Computed values

| compound | functional | remark | result |
|---|---|---|---|
| Ir₃Be/a-SiO₂ interface | r²SCAN | a learned potential made the glass | EWF 4.60 eV; vacuum WF of the gate electrode with the dielectric removed 4.70 eV; unrelaxed work of adhesion 1.48 J/m² |
| Cr₃W/a-HfO₂ interface | r²SCAN | a learned potential made the glass; this method failed a lab check: effective work function on HfO₂ | EWF 3.90 eV |
| Sc₃Mo/a-ZrO₂ interface | r²SCAN | a learned potential made the glass; this method failed a lab check: effective work function on HfO₂ | EWF 3.62 eV |
| LaTi/a-ZrO₂ interface | r²SCAN | a learned potential made the glass; this method failed a lab check: effective work function on HfO₂ | EWF 3.59 eV |
| Al3Mn on amorphous ZrO2 | r²SCAN | a learned potential made the glass; this method failed a lab check: effective work function on HfO₂ | EWF 3.68 eV |
| Ta3Mo on amorphous HfO2 | r²SCAN | a learned potential made the glass; this method failed a lab check: effective work function on HfO₂ | EWF 3.75 eV |
| Mn3W on amorphous Al2O3 | r²SCAN | a learned potential made the glass; this method failed a lab check: effective work function on HfO₂ | EWF 4.18 eV |
| Nb/a-SiO₂ interface | r²SCAN | a learned potential made the glass | EWF 3.97 eV; vacuum WF of the gate electrode with the dielectric removed 3.79 eV; unrelaxed work of adhesion 2.47 J/m² |
| Al₃Co/a-ZrO₂ interface | r²SCAN | a learned potential made the glass; this method failed a lab check: effective work function on HfO₂ | EWF 3.65 eV |
| IrSc/a-ZrO₂ interface | r²SCAN | a learned potential made the glass; this method failed a lab check: effective work function on HfO₂ | EWF 3.73 eV |
| GaHf/a-ZrO₂ interface | r²SCAN | a learned potential made the glass; this method failed a lab check: effective work function on HfO₂ | EWF 3.80 eV |
| Co₃Ir/a-ZrO₂ interface | r²SCAN | a learned potential made the glass; this method failed a lab check: effective work function on HfO₂ | EWF 4.56 eV |